DFT results

| formula | symmetry | functional | result |
|---|---|---|---|
| Zr3Co2RuGa3 | P-62m, No. 189 | r²SCAN | EFG Vzz (Ga) 4.95 ×10²¹ V/m²; EFG asymmetry parameter η at the Ga site 0.35; magnitude of the Ga quadrupole coupling constant 20.5 MHz; highest pure quadrupole resonance frequency of gallium 10.4 MHz |
| Ge2SeS | P21/m | r2SCAN+rVV10 | EFG Vzz (Se) -11.8 ×10²¹ V/m²; EFG asymmetry parameter η at the Se site 0.33; EFG Vzz (S) -6.33 ×10²¹ V/m²; EFG asymmetry parameter η at the S site 0.12; magnitude of the S quadrupole coupling constant 10.6 MHz; highest pure quadrupole resonance frequency of sulfur 5.32 MHz |